Q: What does r2SCAN molecular dynamics give for the recoil ejection of SiCl from the surface of Si0.5Ge0.5(100)-(2×1), with one H on each dimer atom, then modified (H replaced by Cl: 0.8 per nm²) (kick along the outward normal to the group SiCl as a whole, which has 3 Si-Ge bonds to the surface and whose Si lies 1.94 Å below the highest atom, 1.22 nm² cell at 0 K, one trajectory after a recoil of 8.045 eV)?
A: The pull-back force on SiCl at 128.96 fs is 0.69 eV/Å and the pull-back force on SiCl at 164.16 fs is 0.42 eV/Å.